Calculated properties

Crystal, Symmetry, System, Theory, Remark, Result
Br4 Ge1, P21/c, at 2 GPa, DFT-LDA, doubtful, orientationally averaged effective hole mass (harmonic average) 1.639 m₀
O3 Si1 Zn1, R32, -, DFT (r2SCAN), doubtful, orientationally averaged effective hole mass (harmonic average) 1.298 m₀
Ga1 In1 O3, C2/m, -, DFT (r2SCAN), doubtful, orientationally averaged effective hole mass (harmonic average) 0.849 m₀
cubic CsSnBr3, -, -, optB86b-vdW, -, orientationally averaged effective hole mass (harmonic average) 0.058 m₀
Pt1 S4 Ti1, P2/m, -, rev-vdW-DF2, -, orientationally averaged effective hole mass (harmonic average) 0.487 m₀
As4 Cl2 Cr1 H12 I1, C2/m, -, LAK, doubtful, orientationally averaged effective hole mass (harmonic average) 1.231 m₀
Bi1 Li1 O2, P63/mmc, -, WC, -, orientationally averaged effective hole mass (harmonic average) 1.715 m₀
Ga1 In2 N4 Y1, Pm, at 6 GPa, GLLB-SC, doubtful, orientationally averaged effective hole mass (harmonic average) 0.470 m₀
Au3 Cu5 O4, C2, -, DFT (r2SCAN), -, orientationally averaged effective hole mass (harmonic average) 0.420 m₀
Hf1 N2 O1 Si1, Cc, -, DFT (PBE), doubtful, orientationally averaged effective hole mass (harmonic average) 1.931 m₀
SnGeSi2O8, Imm2, -1% biaxial strain in the (010) plane, DFT (PBEsol), -, orientationally averaged effective hole mass (harmonic average) 1.315 m₀; strain energy 4.183 meV atom⁻¹; avg. in-plane stress (+ = tension) -7.383 GPa
Ge4 S1 Te3, Pm, -, GLLB-SC, -, orientationally averaged effective hole mass (harmonic average) 0.069 m₀
S3 Te1 Zn4, P3m1, -, PBEsol+D3, -, orientationally averaged effective hole mass (harmonic average) 0.282 m₀; GH 26.07 GPa; aggregate Young's modulus Y (VRH) 70.33 GPa; C11 113.7 GPa; C12 59.79 GPa
TiSiC2, P63mc, +2.25% shear strain between [1-100] and [0001], DFT (PBEsol), -, orientationally averaged effective hole mass (harmonic average) 0.572 m₀
Ge2 In2 O5, P-3m1, -, DFT (PBE), doubtful: the gap is so narrow that the bands may be inverted, orientationally averaged effective hole mass (harmonic average) 1.187 m₀
Al2 As1 Sb1, F-43m, -, DFT (PBEsol), -, orientationally averaged effective hole mass (harmonic average) 0.183 m₀